DFT results

| crystal | case | theory | remark | average in-plane Young's modulus of the sheet [N/m] |
|---|---|---|---|---|
| InGaSTe | 2D form | PET-OMAD-S (machine-learned potential) | - | 35.51 |
| Ga2TeSe | 2D form | DFT-PBEsol | - | 63.57 |
| NbWS4 | 2D form | PET-OMAD-S (machine-learned potential) | - | 93.33 |
| Al3BN4 | 2D form | SevenNet-l3i5 (machine-learned potential) | - | 126.6 |
| NbS2 | 2D form | DFT-r2SCAN | - | 91.73 |
| AlBN2 | 2D form | PET-OMat-S (machine-learned potential) | - | 144.2 |
| PbSnSe2 | sheet | PET-MAD-S 1.6 (machine-learned potential) | - | 43.24 |
| Si5C3 | 2D form | DFT-PBE | doubtful | 124.2 |
| W3Te5Se | sheet | PET-OMAD-S+D3(BJ) (machine-learned potential) | - | 96.21 |
| Ga6Te5Se | 2D form | CHGNet 0.3.0 (machine-learned potential) | - | 6.87 |
| Hf2ZrSe6 | 2D form | DFT-r2SCAN | - | 71.41 |
| In5GaSe3Te2S | 2D form | DFT-PBEsol | - | 50.54 |
| HfZrSnS6 | sheet | DFT-PBEsol | - | 66.76 |
| Ga2SeS | 2D form | PET-OMat-S (machine-learned potential) | - | 67.58 |
| B6PN5 | 2D form | GFN1-xTB (tight binding) | - | 219.3 |
| Ga6TeS2Se3 | sheet | PET-OMAD-S (machine-learned potential) | - | 65.94 |
| BN | 2D form | DFT (LDA) | - | 282.4 |
| SnC | 2D form | DFT-PBEsol | - | 98.99 |